First-principles data

According to HSE06, interstitial H in a stack of monoclinic HfO2(010) between Mo(110) electrodes with 5.6 more O per nm² (at a depth of 3.3 Å into the electrode from interface 1, 9.4×10¹³ cm⁻²) (remark: one site in one model; not checked against measurements) has a formation energy with the electron reservoir at the electrode Fermi level and H2 molecules as the atomic reservoir of 0.33 eV.

At the B2GP-PLYP-D3(BJ)//ωB97X-D3(BJ) level, the gas-phase ion-pair formation e⁻ + InMe2(nPr) → InMe(nPr)⁺ + CH3⁻ + e⁻ (remark: not checked against measurements) shows a thermodynamic threshold (T = 0 K) of 8.29 eV.

According to LAK on r2SCAN geometries, an O atom (bonded to 2 In and 1 Zn; to 2 In and 2 Zn without the defect; 2.32 Å from the defect) at an O vacancy holding one H (charge -1; as H on metal; the missing O was bonded to 2 In and 1 Ga; nearest metals Zn at 1.7 Å, In at 2.0 Å, In at 2.5 Å, Zn at 3.0 Å and Ga at 3.5 Å) in amorphous InGaZnO4 (cooled at 270 K/ps) (remark: such values missed their lab check; a learned potential made the glass; it may ionize in a larger cell; metals trap two of the electrons, and in HSE06 such forms are almost never as stable as charge +1) has a ¹⁷O quadrupole coupling constant (C_Q) of 5.88 MHz.

At the ωB97M-V//PBE0-D3(BJ) level, the gas-phase reaction Zr(NMe2)3(dmae) → Zr(NMe2)3 + dmae (dmae: 2-dimethylaminoethoxo) (remark: not checked against measurements) shows an enthalpy of bond dissociation at 298 K of 521.1 kJ/mol, a G(products) − G(reactants) at 298 K and 1 bar of 456 kJ/mol, a G(products) − G(reactants) at 500 K and 1 bar of 411 kJ/mol and a G(products) − G(reactants) at 700 K and 1 bar of 367 kJ/mol.

According to r²SCAN, an O atom (bonded to 4 In; 2.94 Å from the defect) at an O vacancy holding two H (charge +2; as one H on metal and a hydroxyl; the missing O was bonded to 3 In and 1 Zn; nearest metals Zn at 1.9 Å, In at 2.1 Å, In at 2.2 Å, In at 2.4 Å and In at 3.6 Å) in amorphous In-Ga-Zn-O (In:Ga:Zn = 4:1:1) (remark: such values missed their lab check; a learned potential made the glass) has a ¹⁷O quadrupole coupling constant (C_Q) of 1.86 MHz and a η_Q of 0.45.

At the ωB97M-V/SMD//B3LYP-D4 level, the oxidation by H2O2(aq) combined with H3O⁺ of the gallium-arsenic bond in the Ga(OH)2(H2O)-AsH2 cluster used to model GaAs (3 further explicit waters, etchant at 1 mol/L, its parts already together, an alternative to the lowest path found, one-step oxidation) (remark: this method missed its lab check; a closed shell was kept, though an open one is lower; probably too high, as this functional overestimates saddles with a long O-O bond; the metal has fewer neighbors than in many solids, so may react far more easily than its film; the metal may hold too few waters; ωB97M-V's barriers on metals are below measured ones) shows a Δ‡G at 25 °C (greatest increase from the reactants or any preceding local minimum) of 131.1 kJ/mol.

According to r²SCAN, an In atom (with a share of the trapped electrons; neighbours O at 2.08, 2.13 and 2.13 Å; nearest metal In at 2.71 Å; 3.49 Å from the defect) at interstitial H (charge -1; as a hydroxyl; nearest metals Zn at 2.2 Å, In at 2.6 Å, Zn at 2.9 Å, In at 3.1 Å and In at 3.1 Å) in amorphous In-Zn-O with In:Zn = 2:1 (remark: a learned potential made the glass; the structure isn't a minimum in HSE06; it may ionize in a larger cell; metals trap two of the electrons, and in HSE06 such forms are almost never as stable as charge +1; includes a lasting rearrangement of the glass) has a number of s electrons gained within the atom's sphere on introducing the defect of 0.10.

According to r²SCAN, an O atom (bonded to 1 In, 1 Ga and 1 Zn; 2.93 Å from the defect) at interstitial H (charge -1; as H on metal; nearest metals Ga at 1.7 Å, Ga at 1.7 Å, Ga at 2.8 Å, Ga at 3.1 Å and Zn at 3.3 Å) in amorphous In-Ga-Zn-O (In:Ga:Zn = 2:1:1) (remark: not checked against measurements; a learned potential made the glass; usually not the lowest form at this charge; without the cell's charged background, about 0.2 eV higher per unit of positive charge; with the core hole its sign may differ) has an initial-state contribution to the O 1s binding energy shift from the average over O atoms in the defect-free film of 0.31 eV and an initial-state ΔBE(O 1s) vs. the same atom without the defect of -0.08 eV.

At the r2SCAN+rVV10 level, acetic acid adsorbed on bare CoSi2(111), ending in a Si-Co-Si trilayer (not dissociated, surface concentration 0.91E14 cm-2) (remark: not checked against measurements; at best metastable, as a reacted form is lower in r2SCAN+rVV10) shows an adsorption energy, defined as E(adsorbate/surface) − E(surface) − E(free adsorbate) of -1.04 eV.

At the PBEsol level, the Al adatom on Al/Y-terminated C15 Al2Y(110) (bulk-terminated, minimum-surface-energy termination) (remark: the same calculation in r2SCAN missed its lab check on pure metals' adatoms; a lower path may exist; this ideal face wouldn't be stable in equilibrium) shows an energy barrier to migration at right angles to [-110] of 2.07 eV.

According to RPBE//r2SCAN+rVV10, the reaction N (adatom) + Ge (top layer) → N (top layer) + Ge (adatom) (an adatom's exchange into the top layer) on clean Si(001)-(2×1) with a top layer of Ge (2.36 nm² surface cell) (remark: not checked against measurements) has an activation barrier of 0.31 eV, a barrier for the reverse reaction of 1.13 eV and an overall reaction barrier, maximum energy rise from any state to a subsequent state of 0.38 eV.

At the r2SCAN + SOC level, LaRuSi2 (space group P21/m) (r2SCAN structure, axes b < a < c) shows an average Fermi velocity of 4.95 ×10⁵ m/s.